[HSE06] anatase (titanium dioxide), Fe atom occupying a Ti lattice site (Fe_Ti), charge -2, spin 2, about D2d symmetry, nucleus: Ti with 6 O at 1.87 to 2.02 Å, 3.02 Å from the atom with the most spin, mean of 4 alike (remark: hardly checked against measurements for such a metal): isotropic hyperfine parameter a for ⁴⁷Ti = -0.38 MHz, axial component of the ⁴⁷Ti hyperfine tensor, (A∥ − a_iso)/2 = -0.20 MHz